Computed values

When RhSrRbF6 in Imma is calculated with r2SCAN meta-GGA, the minimum Rh–F interatomic distance is 1.97 Å, the minimum Sr–F interatomic distance is 2.37 Å and the minimum Rb–F interatomic distance is 2.90 Å.
When Ac2MnN4 in P21/m is calculated with HSE06 hybrid DFT, the computed minimum vertical gap between the valence and conduction bands is 1.17 eV.
When BiGa3B4O12 in R32 is calculated with r2SCAN meta-GGA, the energy offset between the first and second valence bands is 0.51 eV.
We ran r2SCAN meta-GGA on TiSbS2 in R-3m and found that its ħω_p (intraband, unscreened) is 5.47 eV, its minimum principal-axis bare plasma energy ħω_p,min is 4.14 eV, its energy of the lowest plasmon mode is 7.64 eV, its −Re(ε)/Im(ε) at a wavelength of 633 nm is 0.49, its percentage of solar radiation absorbed by an opaque slab is 39 % and its daylight transmission at 10 nm thickness is 43 %.
When Pr5Ge3C in P63/mcm is calculated with r2SCAN meta-GGA, the partial DOS of Pr 5d states at EF per eV and Pr atom is 0.86, the partial DOS of Ge 4s states at EF per eV and Ge atom is 0.007, the partial DOS of Ge 4p states at EF per eV and Ge atom is 1.03 and the partial DOS of C 2p states at EF per eV and C atom is 0.98.
When GaScZn3O6 in R3m is calculated with r2SCAN meta-GGA, the energy offset between the first and second valence bands is 0.00 eV.
We ran r2SCAN+rVV10 on La6Ge2PSe3 in C2/m and found that its partial DOS of La 5d states at EF per eV and La atom is 0.31, its partial DOS of La 4f states at EF per eV and La atom is 0.042, its partial DOS of Ge 4s states at EF per eV and Ge atom is 0.001, its partial DOS of Ge 4p states at EF per eV and Ge atom is 0.12, its partial DOS of P 3p states at EF per eV and P atom is 0.041 and its partial DOS of Se 4p states at EF per eV and Se atom is 0.040.
When BaIn2PaBr8 in P2/m is calculated with r2SCAN+rVV10, the conduction-band effective mass along b is 11 m₀, the me* (13° from a*) is 17 m₀ and the effective electron mass at 13° to the c direction is 25 m₀.
We ran r2SCAN meta-GGA on Pu2TlO6 in P-31m and found that its minimum Pu–O interatomic distance is 2.18 Å and its minimum Tl–O interatomic distance is 2.33 Å.
When KLiPbCl4 in P21/m is calculated with r2SCAN+rVV10, the Bader partial charge averaged over K sites is 0.87 e, the Bader partial charge averaged over Li sites is 0.89 e, the Bader partial charge averaged over Pb sites is 1.34 e and the Bader partial charge averaged over Cl sites is -0.78 e.
When Rb3LaO3 in Imma is calculated with r2SCAN meta-GGA, the Bader partial charge averaged over Rb sites is 0.79 e, the Bader partial charge averaged over La sites is 1.97 e and the Bader partial charge averaged over O sites is -1.44 e.
When Ca3NpHf2N6 in C2/m is calculated with r2SCAN meta-GGA, the hafnium electric field gradient (Vzz) is 9.55 ×10²¹ V/m², the Hf quadrupolar asymmetry parameter ηQ is 0.90, the Hf quadrupolar coupling constant CQ (absolute value) is 778 MHz and the highest ν_NQR(Hf) is 152 MHz.
When Na2NiSe2O6 in P-3 is calculated with r2SCAN+U, the net magnetic moment μ is 0.00 μB/atom.
We ran r2SCAN meta-GGA on GaMg2 in P-62m (remark: metallic, and in good metals electrons carry most of the heat) and found that its ratio of bulk modulus to shear modulus is 2.02, its longitudinal wave velocity is 5.05 km/s, its transverse elastic wave velocity vt is 2.76 km/s, its average sound velocity is 3.08 km/s, its T_Debye is 339 K and its minimum lattice thermal conductivity is 0.81 W/mK.
When InMnCuSe3 in Cm is calculated with r2SCAN+rVV10, the ΔE_hull is 24 meV/atom, the cohesive energy Ec is 3.70 eV per atom and the ρ is 5.35 g/cm3.
We ran r2SCAN meta-GGA on BaSr2Au2 in P21/m (remark: metallic, and in good metals electrons carry most of the heat) and found that its ratio of bulk modulus to shear modulus is 2.30, its longitudinal wave velocity is 2.62 km/s, its transverse elastic wave velocity vt is 1.37 km/s, its average sound velocity is 1.54 km/s, its T_Debye is 138 K and its minimum lattice thermal conductivity is 0.27 W/mK.